Simulation summary

- bare Ru(0001), reaction Hf(NMe2)4 → Hf(NMe2)3* + NMe2* (Hf(NMe2)4 = tetrakis(dimethylamido)hafnium) at a full inhibitor layer of butyltrihydroxysilane (bound by Si(nBu)(OH)3 → SiC4H11O3* + ½ H2; 5.1 per nm²), less one molecule per cell,, 1.57 nm² cell, gas at 10 Pa: transition-state theory on rev-vdW-DF2//r2SCAN+rVV10 (remark: not checked against measurements; from a constrained structure, not a true saddle; the reference layer relaxed to a lower form; with estimated vibrations) log k (base 10, k in s⁻¹) for the surface reaction from the adsorbed state at 250 °C -32.0
- clean W(110) surface, reaction HfCp(OMe)3 → Hf(C5H5)(OMe)2* + OMe* (HfCp(OMe)3 = (cyclopentadienyl)trimethoxohafnium) at a full inhibitor layer of aniline (bound by aniline → C6H6N* + ½ H2; 2.7 per nm²), lateral cell area 1.48 nm², under 10 Pa of gas: transition-state theory on rev-vdW-DF2//r2SCAN+rVV10 (remark: not checked against measurements; from a constrained structure, not a true saddle; with estimated vibrations) log k (base 10, k in s⁻¹) for the surface reaction from the adsorbed state at 250 °C -21.1
- bare TiN(100) slab, reaction Ru(cymene)(chd) → Ru(cymene)* + chd* (Ru(cymene)(chd) = (1,3-cyclohexadiene)(p-cymene)ruthenium) at a full inhibitor layer of aniline (bound by aniline → C6H6N* + ½ H2; 4.5 per nm²), lateral cell area 1.78 nm², under 10 Pa of gas: transition-state theory on rev-vdW-DF2//r2SCAN+rVV10 (remark: not checked against measurements; a surface atom is drawn up, over an unknown barrier; from a constrained structure, not a true saddle; with estimated vibrations) log k (base 10, k in s⁻¹) for the surface reaction from the adsorbed state at 250 °C -46.9
- native oxide of Co metal (wurtzite CoO(0001) model, 5.7 bridging OH groups per nm²), reaction Ru(tmm)(CO)3 → C7H5O3Ru* + H* (by C-H scission, and then H2O leaves to the gas; Ru(tmm)(CO)3 = tricarbonyl(trimethylenemethane)ruthenium) at a full inhibitor layer of butanethiol (bound by BuSH + OH* → C4H9S* + H2O; 5.7 per nm²), less one molecule per cell,, lateral cell area 1.40 nm², under 10 Pa of gas: transition-state theory on rev-vdW-DF2//r2SCAN+rVV10 (remark: not checked against measurements; from a constrained structure, not a true saddle; the highest top is that of the by-product's leaving; the true top may be higher; this method nearly closes the oxide's gap; with estimated vibrations) log k (base 10, k in s⁻¹) for the surface reaction from the adsorbed state at 250 °C -19.2
- bare Cu(111), reaction Ru(tmm)(CO)3 → Ru(tmm)(CO)2* + CO* (Ru(tmm)(CO)3 = tricarbonyl(trimethylenemethane)ruthenium) at a full inhibitor layer of pyridine (bound by pyridine → C5H4N* + ½ H2; 4.7 per nm²), 1.48 nm² cell, gas at 10 Pa: transition-state theory on optB88-vdW//r2SCAN+rVV10 (remark: not checked against measurements; a higher saddle may lie on the way; a surface atom is drawn up, over an unknown barrier; an unconfirmed saddle; with estimated vibrations) log k (base 10, k in s⁻¹) for the surface reaction from the adsorbed state at 250 °C -11.1, common logarithm of the rate coefficient for the reverse process (per second) at 250 °C 6.5, lg(rf / s⁻¹) per site, reverse reaction excluded, T = 250 °C -19.7
- disordered RuO2 layer on Ru(0001), with 3.8 OH per nm² (a model of ruthenium's native oxide), carrying the product of O-H* + MoOF4 → O-MoOF3* + HF, reaction MoOF3* + H2 → MoHF3(OH)*, lateral cell area 1.57 nm², under 10 Pa of gas: transition-state theory on rev-vdW-DF2//r2SCAN+rVV10 (remark: not checked against measurements; its electronic state is in doubt; one patch of a glass that a learned potential made; with estimated vibrations) log k (base 10, k in s⁻¹) for the surface reaction from the adsorbed state at 250 °C -7.9
- OCH3-terminated α-cristobalite SiO2(101) (4.9 OCH3/nm²), reaction MoOCl4 → MoOCl4* (with its Mo=O added across a bond of the surface's Si, which opens), lateral cell area 1.63 nm², under 10 Pa of gas: transition-state theory on rev-vdW-DF2//r2SCAN+rVV10 (remark: this method missed its lab check on sticking probabilities; with estimated vibrations) log k (base 10, k in s⁻¹) for the surface reaction from the adsorbed state at 250 °C -16.2
- bare Mo(110), reaction Ru(EtCp)(dmpd) → Ru(EtCp)* + dmpd* (Ru(EtCp)(dmpd) = (2,4-dimethylpentadienyl)(ethylcyclopentadienyl)ruthenium), 1.12 nm² cell, gas at 10 Pa: transition-state theory on optB88-vdW//r2SCAN+rVV10 (remark: r2SCAN+rVV10 missed its lab check on sticking probabilities; a higher saddle may lie on the way; crowded by its periodic images; the adsorbed molecule has a nearly broken bond; with estimated vibrations) log k (base 10, k in s⁻¹) for the surface reaction from the adsorbed state at 250 °C 3.9